V_O near the Si4O5N2/Si(001) interface, 0.3 Å into the amorphous Si4O5N2 from interface 1, total charge 0, reaction: Si-Si + H2O → Si-OH + H-Si
functional: r²SCAN
remark: one path at one site in one model; an end point may not be fully relaxed; the path dips below its start; the path dips below its end; not checked against measurements
reaction energy, ΔE: -0.41 eV

O vacancy near the interface of monoclinic HfO2(001) on amorphous SiO2, 5.9 Å into the monoclinic HfO2 from interface 1, total charge 0, reaction: among the atoms of the O vacancy + H2, a step that breaks Hf-H, Hf-H and Hf-H and forms Hf-H and Hf-H
functional: r2SCAN+rVV10
remark: one path at one site in one model; not checked against measurements
reaction energy, ΔE: 0.12 eV

threefold-coordinated Si with two O and one Si neighbours and an unpaired dangling bond, near the SiO2/Si(110) interface, 1.4 Å into the amorphous SiO2 from interface 1, total charge 0, reaction: Si-H → bare Si + H in a nearby bond
functional: HISS
remark: one path at one site in one model; the bonds that change differ from those named; the same calculation in HSE06 missed its lab check
reaction energy, ΔE: 2.63 eV

missing O atom near the interface of amorphous SiO2 with amorphous InGaZnO4, atomistic model 2, 3.4 Å into the amorphous InGaZnO4 from interface 2, total charge +2, reaction: H in the O vacancy + H on a nearby anion → the vacancy + H2
functional: HISS
remark: one path at one site in one model; the end is hardly a minimum; the products have a lower arrangement; not checked against measurements
reaction energy, ΔE: 1.82 eV

AsGaIn≡As• centre near the interface of Al2O3 on As-terminated In0.5Ga0.5As(001), 1.4 Å into the In0.5Ga0.5As from interface 2, the lower As-terminated (001) face of In0.5Ga0.5As against Al2O3, total charge 0, reaction: among the atoms of As• + H2O, a step that breaks O-H and forms As-H
functional: RPBE
remark: one path at one site in one model; the reactants have a lower arrangement; not checked against measurements
reaction energy, ΔE: -0.09 eV

Si dangling bond (three C back bonds) near the interface of SiO2 with the polar faces of 4H-SiC, 0.8 Å into the 4H-SiC from interface 1, the Si face, (0001), of 4H-SiC against SiO2, total charge 0, reaction: Si• + HF → Si-F + H
functional: RPBE
remark: one path at one site in one model; the released atom ends up bonded, not free; not checked against measurements
reaction energy, ΔE: -1.17 eV

O vacancy near the amorphous Al2O3/amorphous In3GaZn2O8 interface, 0.6 Å into the amorphous In3GaZn2O8 from interface 2, total charge 0, reaction: the O vacancy + H2 → 2 H on its cations
functional: r²SCAN
remark: one path at one site in one model; the products have a lower arrangement; not checked against measurements
reaction energy, ΔE: -0.46 eV

N(Si)2 dangling-bond defect near the interfaces of Si3N4 with the polar faces of Al0.25Ga0.75N, 1.8 Å into the amorphous Si3N4 from interface 2, the N face, (000-1), of Al0.25Ga0.75N against Si3N4, total charge 0, reaction: among the atoms of N• + H2, a step that breaks N-H and N-H and forms N-Si, N-H and Si-H
functional: HISS
remark: one path at one site in one model; the dangling bond's spin starts on another atom; the products have a lower arrangement; not checked against measurements
reaction energy, ΔE: 2.17 eV